Calculated properties

When YBiOSe2 in P4/nmm is calculated with r2SCAN+rVV10, the ab-plane effective electron mass is 0.14 m₀ and the effective electron mass in the c direction is 2.8 m₀.

We ran r2SCAN on CaSeO4 in P2_1/c, No. 14 and found that its electron effective mass in a direction tilted 16 degrees from the c axis is 0.58 m₀, its electron m* (∥ b) is 0.59 m₀ and its me* at 16° from the (100) plane normal is 0.74 m₀.

We ran r2SCAN+rVV10 on Pb2PaBr8 in C2/m and found that its electron m* (∥ b) is 18 m₀ and its electron effective mass in a direction tilted 8 degrees from the c axis is 41 m₀.

We ran r2SCAN+U on BaLaFeO4 in Pnma, No. 62 and found that its electron m* (∥ b) is 5.1 m₀ and its conduction-band effective mass along a is 13 m₀.